First-principles data

We ran linear response in r²SCAN on Ge2Mo2N5 (P63/mmc) and found that its λ is 0.37.
When the (11-20) surface of CdTiO3 (R3c) is calculated with r2SCAN, the VBM depth below vacuum is 6.6 eV.
When cubic Ca₂HgGe (Fm3̄m) is calculated with r2SCAN, the shear modulus μ is 33 GPa and the E-modulus is 80 GPa.
We ran HSE06 on monoclinic AgAuAs₂Te₂ (C2) and found that its computed min. direct gap is 0.93 eV.
We ran r2SCAN on orthorhombic CsZnIn₂P₃ (Ama2) and found that its formation energy is -0.5 eV per atom.
When tetragonal ScHf₄MoTc₂O (P4/mmm) is calculated with r2SCAN, the formation energy is -0.9 eV per atom.
We ran Boltzmann equation in r²SCAN on pyrochlore La2Hf2O7 (Fd-3m) (temperature: 300) and found that its average lattice thermal conductivity at 300 K from the Boltzmann transport equation with r2SCAN is 2.95 W/m-K, its smallest principal value of the lattice thermal conductivity tensor at 300 K from the Boltzmann transport equation with r²SCAN is 2.95 W/m-K, its κL anisotropy (max/min) at 300 K from the r²SCAN phonon BTE is 1.00, its average frequency-normalised phonon broadening at 300 K at the r2SCAN level is 4.1 % and its relative coherence contribution to the lattice thermal conductivity at 300 K (r2SCAN) is 20 %.
We ran perturbation theory (r²SCAN) on monoclinic TlCuHfTe₃ (P2₁/m) (temperature: 600, bands: hse06, carriers: electrons, doping: 19) and found that its optical dielectric constant (AMSET input) is 13.0.
We ran ensemble Monte Carlo (on r²SCAN's valleys corrected by HSE06, with an input set by hand) on orthorhombic LiMgIn₃P₄ (I222) (bands: hse06, direction: fastest, kelvin: 300, field: 100, length: 50, alpha: 1.33, height: 0.53) (remark: with an input chosen by hand) and found that its electron v_avg from x = 0 to 50 nm under an applied field of 100 kV/cm is 3.53 10⁷ cm/s and its Monte Carlo electron mobility along the field is 1800 cm²/(V s).
We ran r²SCAN+U on cubic BaCu₃Sn₄O₁₂ (Im3̄) and found that its formation energy is -1.7 eV per atom.
When BPON2 (Cc) is calculated with r2SCAN, the net spin moment is 0.0 μB/atom.
We ran r2SCAN on tetragonal Sm₃Ni₂B₂N₃ (I4/mmm) and found that its shear modulus μ is 105 GPa and its E-modulus is 264 GPa.
We ran Boltzmann equation in r²SCAN+rVV10 on monoclinic NbTcS₄ (Pm) (temperature: 300) (remark: relaxed again to a volume 9% larger than its try's) and found that its average lattice thermal conductivity at 300 K from the Boltzmann transport equation with r2SCAN is 51.34 W/m-K, its lowest directional κL at 300 K (r2SCAN+vdW) is 3.47 W/m-K, its κL anisotropy (max/min) at 300 K from the r²SCAN phonon BTE is 22.62, its mean phonon Γ/ω (r2SCAN+vdW, 300 K) is 0.2 % and its Wigner coherence term as a fraction of the total lattice thermal conductivity at 300 K (r2SCAN, Boltzmann transport) is 0.10 %.
When BaThAsP (R3m) (temperature: 300) is calculated with Boltzmann equation in PET-MAD, on a structure that the potential relaxed and DFT didn't, the coherence (tunnelling) conductivity normalised to total κL at 300 K (BTE, MLIP force constants) is 0.63 %, the MLIP-BTE ratio of four-phonon to total scattering for heat-conducting modes at T = 300 K is 8.3 %, the thermal-conductivity-weighted median phonon mean free path at 300 K from the BTE with a machine-learning interatomic potential is 48.2 nm, the lattice thermal conductivity along the a axis at 300 K from the Boltzmann transport equation with a machine learning interatomic potential is 6.65 W/m-K, the κL along b at 300 K (BTE, MLIP) is 6.65 W/m-K and the lattice contribution to the c-axis thermal conductivity at 300 K from Boltzmann transport theory with a machine learning potential (MLP) is 4.83 W/m-K.
We ran r2SCAN on monoclinic AlNbO₄ and found that its high-frequency dielectric constant ε∞ (r2SCAN) is 3.90.
When rhombohedral Ni₅O₈ (R3̄m) (temperature: 300) is calculated with Boltzmann equation in the hybrid HSE06, the HSE06 mean relative line width of the phonon modes at 300 K from the Peierls-Boltzmann equation is 0.71 % and the off-diagonal share of the lattice thermal conductivity at 300 K in an HSE06 BTE calculation is 1.24 %.
When orthorhombic In₂Se₃ (Pna2₁) is calculated with r²SCAN+rVV10, the computed min. direct gap is 1.03 eV. Measurements on In2Se3 (phase not stated) find a smallest direct gap of 1.42 eV (direct).
We ran r²SCAN+rVV10 on K4GeTe4 (P-43n) (temperature: 300) and found that its largest principal value of the r2SCAN BTE lattice thermal conductivity tensor at 300 K is 0.53 W/m-K, its Tr(κL)/3 of the isotopically pure material at 300 K (BTE, r2SCAN functional) is 0.53 W/m-K, its r2SCAN BTE 4ph share of heat-carrying phonon scattering at T = 300 K is 7.2 %, its mean free path above which phonons carry half of the heat at 300 K (Boltzmann transport, r²SCAN) is 16.9 nm, its κL along a at 300 K (BTE, r2SCAN) is 0.53 W/m-K and its κL along b at 300 K (r2SCAN, phonon BTE) is 0.53 W/m-K.
When triclinic Sc₄Zr₃O₁₂ (P1̄) is calculated with r2SCAN, the formation energy is -3.8 eV per atom.
When cubic ScMn₄Co₈Ga₃ (Pm3̄m) is calculated with r2SCAN, the bulk modulus B0 is 139 GPa.
We ran r2SCAN on the (101) surface plane of monoclinic Sc₁₂C₅S₇ (C2/m) and found that its vacuum work function is 3.2 eV.
When cubic Sr₂ScVO₆ (Fm3̄m) is calculated with the Bethe-Salpeter equation (on r²SCAN's bands), the lowest singlet exciton binding energy from the Bethe–Salpeter equation is 0.671 eV, the energy offset ΔE of the lowest optically bright exciton from the lowest singlet state is 574 meV, the energy spacing from the lowest singlet exciton (S1) to the first nondark one is 574 meV and the singlet–triplet energy gap ΔEST is 157.2 meV.
We ran r²SCAN+rVV10 on the (103) surface plane of tetragonal Rb₄O (I4/mmm) and found that its surface energy per unit area is 0.2 J m-2.
When tetragonal CsBeSb (I4/mmm) is calculated with HSE06, the computed min. direct gap is 0.31 eV and the computed Eg^SOC is 0.32 eV.